{"formula": "Sr2H3B5O11", "sg": "C2, No. 5", "case": "Vac_B^{0} (site 3 of 3), 42 atoms per supercell, pure elements as reference", "xc": "MACE-MPA-0 (machine-learned potential)", "formation energy E_f [eV]": 8.85}
{"formula": "NaGaO2", "sg": "I-42d, No. 122", "case": "(110)-oriented surface, 7.3 Å thick film", "xc": "LDA", "ionization energy [eV]": 5.98}
{"formula": "MgCd4HgS6", "sg": "Cm, No. 8", "xc": "M05-2X", "theoretical largest Eg near the Fermi energy [eV]": 4.206, "theoretical E_LUMO − E_HOMO [eV]": 4.206}
{"formula": "ordered In0.25Al0.75As0.5Sb0.5", "sg": "R3m, No. 160", "case": "Vac_Sb^{0} (site 2 of 2), calculated in a cell of 32 atoms", "xc": "HSE06", "remark": "doubtful: a missing or small moment may come from starting with too little spin, or none", "theoretical E_LUMO − E_HOMO [eV]": 0.000}
{"formula": "Co5Pt6Ni", "sg": "Immm, No. 71", "case": "(001)-oriented surface, 11.3 Å thick film", "xc": "MACE-MPA-0 (machine-learned potential)", "surface energy σ [J m⁻²]": 2.14}
{"formula": "Sc2InSe", "sg": "R-3m, No. 166", "case": "(11-20)-oriented surface, 3.6 Å thick film", "xc": "HSE06", "theoretical electronic band gap [eV]": 0.00}
{"formula": "BiInSe3", "sg": "Pnma, No. 62", "case": "(100)-oriented surface, 9.8 Å thick film", "xc": "r2SCAN+SOC", "remark": "doubtful: it includes the strain energy of another functional's geometry", "surface energy σ [J m⁻²]": 0.29}
{"formula": "Ti2CoNiSi2", "sg": "Pmc21, No. 26", "xc": "PBEsol", "near-Fermi-level density of states (DOS, window half-width ≈ 0.4 eV) [states/eV per atom]": 0.724, "VRH shear modulus G [GPa]": 110.0, "Hill Young's modulus EH [GPa]": 277.3, "VRH Poisson's ratio": 0.261, "vL (polycrystal) [km s⁻¹]": 7.609, "polycrystalline shear wave velocity [km s⁻¹]": 4.329}
{"formula": "Nb2W2Mo", "sg": "Fmm2", "case": "(110) surface, 5.2 Å film", "xc": "PBEsol", "surface energy σ [J m⁻²]": 3.26}
{"formula": "TaRhP", "sg": "P31m, No. 157", "case": "C_i^{0}, 27 atoms per supercell, pure elements as reference", "xc": "r2SCAN+SOC", "remark": "doubtful: it includes the strain energy of another functional's geometry", "formation energy E_f [eV]": 1.99}
{"formula": "Fr2TlTaO4", "sg": "Imm2, No. 44", "case": "S_O (5-fold site), S doping level: 6.25%", "xc": "HSE06", "length of lattice vector a [Å]": 6.575, "unit-cell edge length b [Å]": 9.337, "c-axis lattice parameter [Å]": 7.256, "mean dopant–nearest-neighbour distance [Å]": 2.340, "change in average atomic volume [%]": 4.806}
{"formula": "Ba6NO3F2", "sg": "C2/m, No. 12", "case": "(010)-oriented surface, 5.9 Å thick film", "xc": "HSE06", "theoretical electronic band gap [eV]": 0.00}
{"formula": "BaScAuTe3", "sg": "Cmcm, No. 63", "case": "(110)-oriented surface, 8.3 Å thick film", "xc": "HSE06", "remark": "doubtful: it includes the strain energy of another functional's geometry", "surface energy σ [J m⁻²]": 0.37}
{"formula": "Ti4MoIr5", "sg": "P4/mmm, No. 123", "case": "(110)-oriented surface, 8.1 Å thick film", "xc": "HSE06", "theoretical electronic band gap [eV]": 0.00}
{"formula": "MoNi2Zn", "sg": "P4/mmm, No. 123", "case": "(110)-oriented surface, 11.1 Å thick film", "xc": "BEEF-vdW", "workfunction [eV]": 4.59}
{"formula": "Ti3Ni", "sg": "Imm2, No. 44", "xc": "OFR2", "near-Fermi-level density of states (DOS, window half-width ≈ 0.4 eV) [states/eV per atom]": 1.156}